compound; system; method; remark; ionization potential [eV]
Bi2Te3; isolated sheet, -1% in-plane biaxial strain; HSE03; doubtful: the k-points may have missed a band edge, or a crossing of bands; 5.63
Zr4SSe7; isolated sheet, -1.5% in-plane biaxial strain; r2SCAN; -; 5.92
HfPtSSe3; isolated sheet; HSE06@PBE; doubtful; 5.88
AgCrP2Se6; isolated sheet; PBEsol; -; 5.37
MoTe2; isolated sheet; PBEsol; -; 4.89
WSeTe; isolated sheet, +1.2% in-plane biaxial strain; WC; -; 4.85
MoS2; isolated sheet, cell parameters taken from MoSe2; revPBE; -; 5.59
Sb2SeTe2; isolated sheet, +4.8% in-plane biaxial strain; PBE; -; 5.30
SnSb2S2Te2; isolated sheet, -0.5% in-plane biaxial strain; revPBE; doubtful; 4.37
GeTe; isolated sheet; LDA; -; 4.25
NaGaI4; sheet; r2SCAN; -; 6.26
TiSn2Se6; isolated sheet, uniaxially strained by -1.5% along a shortest lattice vector; HSE06; doubtful: the result may owe much to the strain of another method's geometry; 5.88